Computed values

According to PET-OMAD-S (machine-learned potential), Br3Zn (space group No. 5) has a shear modulus (Hill average) of 3.67 GPa, a Young's modulus (Hill average) of 8.80 GPa, a Poisson's ratio (Hill average) of 0.198, a longitudinal speed of sound in a polycrystal of 1.592 km/s, a transverse speed of sound in a polycrystal of 0.978 km/s and an elastic Debye temperature of 100.2 K.

At the MACE-MPA-0+D3(BJ) (machine-learned potential) level, CaCdS4Zn2 (space group No. 38) shows a shear modulus (Hill average) of 9.72 GPa, a Young's modulus (Hill average) of 27.63 GPa, a Poisson's ratio (Hill average) of 0.421, a longitudinal speed of sound in a polycrystal of 4.410 km/s, a transverse speed of sound in a polycrystal of 1.629 km/s and an elastic Debye temperature of 192.7 K.

According to SOGGA, CGeSi10 (space group No. 156) has a shear modulus (Hill average) of 54.94 GPa, a Young's modulus (Hill average) of 138.9 GPa, an elastic constant C11 of 164.0 GPa, an elastic constant C12 of 64.68 GPa, an elastic constant C13 of 52.42 GPa and an elastic constant C33 of 222.0 GPa.

According to r2SCAN, AsGa3P2 (space group No. 31) has a shear modulus (Hill average) of 54.54 GPa, a Young's modulus (Hill average) of 134.2 GPa, a Poisson's ratio (Hill average) of 0.230, a Vickers hardness (empirical estimate) of 8.235 GPa and a longitudinal speed of sound in a polycrystal of 5.844 km/s.

At the PET-OMAD-S (machine-learned potential) level, Cs4ZnSb2 (space group R-3m) shows a shear modulus (Hill average) of 7.30 GPa, a Young's modulus (Hill average) of 18.08 GPa, an elastic constant C11 of 23.38 GPa, an elastic constant C12 of 10.87 GPa, an elastic constant C13 of 0.34 GPa and an elastic constant C33 of 33.68 GPa.

According to PET-MAD-S 1.6 (machine-learned potential), As4In4SeZn (space group No. 160) has a shear modulus (Hill average) of 24.10 GPa, a Young's modulus (Hill average) of 63.08 GPa, an elastic constant C11 of 92.46 GPa, an elastic constant C12 of 39.07 GPa, an elastic constant C13 of 32.54 GPa and an elastic constant C33 of 100.8 GPa.

At the PBEsol level, ordered Mo0.25W0.75Se3 (space group No. 148) shows a shear modulus (Hill average) of 61.15 GPa, a Young's modulus (Hill average) of 149.9 GPa, a highest zone-centre vibration of the computed cell of 272.1 cm⁻¹, an energy of mixing from WSe3 and MoSe3 in the Im-3 structure of 0.212 meV/atom, a Poisson's ratio (Hill average) of 0.226 and a longitudinal speed of sound in a polycrystal of 4.742 km/s.

At the SevenNet-l3i5 (machine-learned potential) level, CuRhTe4 (space group No. 10) shows a shear modulus (Hill average) of 17.46 GPa, a Young's modulus (Hill average) of 44.87 GPa, a Poisson's ratio (Hill average) of 0.285, a longitudinal speed of sound in a polycrystal of 2.794 km/s, a transverse speed of sound in a polycrystal of 1.533 km/s and an elastic Debye temperature of 173.5 K.

According to PET-OMAD-S (machine-learned potential), HfSi (space group No. 225) has a shear modulus (Hill average) of 48.27 GPa, a Young's modulus (Hill average) of 127.8 GPa, an elastic constant C11 of 311.8 GPa, an elastic constant C12 of 25.71 GPa, an elastic constant C44 of 18.41 GPa and a Poisson's ratio (Hill average) of 0.324.

According to MACE-MPA-0 (machine-learned potential), Ag2AuPt (space group No. 99) has a shear modulus (Hill average) of 36.74 GPa, a Young's modulus (Hill average) of 99.97 GPa, an elastic constant C11 of 191.6 GPa, an elastic constant C12 of 69.05 GPa, an elastic constant C13 of 103.6 GPa and an elastic constant C33 of 142.1 GPa.

At the HSE06 level, PdRuTi4 (space group No. 123) shows a shear modulus (Hill average) of 89.33 GPa, a Young's modulus (Hill average) of 228.1 GPa, an elastic constant C11 of 320.1 GPa, an elastic constant C12 of 98.29 GPa, an elastic constant C13 of 117.5 GPa and an elastic constant C33 of 236.8 GPa.

According to PET-MAD-S 1.6 (machine-learned potential), Ag5Mg4PdSn2 (space group No. 8) has a shear modulus (Hill average) of 22.70 GPa, a Young's modulus (Hill average) of 61.69 GPa, a highest zone-centre vibration of the computed cell of 242.2 cm⁻¹, an energy of mixing from Mg2Pd3Sn and Mg2Ag3Sn in the P-3m1 structure of -5.179 meV/atom, a Poisson's ratio (Hill average) of 0.359 and a longitudinal speed of sound in a polycrystal of 3.731 km/s.